AlNiCoNb (space group No. 216); WC; net moment: 0.17 μB/atom
hexagonal YSi₂, +3.6% uniaxial strain parallel to [11̄00]; SCAN+rVV10; density of states within about 0.2 eV of the Fermi level: 0.459 states/eV per atom; mean Fermi velocity: 7.629 10⁵ m/s; uniaxial stress, positive in tension: -2.031 GPa
MgNa₂C₂O₆ (space group No. 166); GGA-PBEsol; lowest optical phonon at the zone centre (negative if imaginary): -145.5 cm⁻¹; mean electronic relative permittivity: 2.496; long-wavelength refractive index (mean over directions): 1.580; birefringence (extraordinary less ordinary index): -0.164; vs observed: MgNa2C2O6 (eitelite, R-3): refractive index 1.605 (at 589 nm, in the basal plane)
YInSc₂N₄ (space group No. 99); GGA-PBEsol; elastic constant C13: 116.9 GPa; elastic constant C33: 284.1 GPa; elastic constant C44: 126.3 GPa; Poisson's ratio (Hill average): 0.230; longitudinal speed of sound in a polycrystal: 7.649 km/s; transverse speed of sound in a polycrystal: 4.529 km/s
ZrTa3Zn2 (space group Fmm2); r2SCAN+SOC; density of states within about 0.2 eV of the Fermi level: 0.773 states/eV per atom
TiCu₄Te₄ (space group No. 121); LDA; volume: 22.7 Å³/atom
LuSrBaAsO₆ (space group No. 216); mBEEF (remark: doubtful: the cell and its end members may not have kept one structure); energy of mixing from Ba2LuAsO6 and Sr2LuAsO6 in the Fm-3m structure: 5.489 meV/atom
Ta₂TiCN₂ (space group No. 156), using the TiW₂CN₂ cell parameters; r²SCAN; mean distance to the nearest neighbour: 2.164 Å; mean distance from the Ta site to its 6 nearest neighbours: 2.190 Å
Hf2V2CN2 (space group Imm2); MACE-MPA-0 (machine-learned potential) (remark: without LO-TO splitting); top optical phonon: 656 cm-1
HgNaKTe₂ (space group No. 119); vdW-DF3-opt1 (remark: without LO-TO splitting); top optical phonon: 200 cm-1
Be₂Li₃NaTeS₃ (space group No. 8); r2SCAN+rVV10 (remark: doubtful: the cell and its end members may not have kept one structure); energy of mixing from NaLi3Be2S4 and NaLi3Be2Te4 in the Cm structure: 21.20 meV/atom
Ca₄N₂ClI (space group No. 187), under 2 GPa pressure; r²SCAN; volume: 20.2 Å³/atom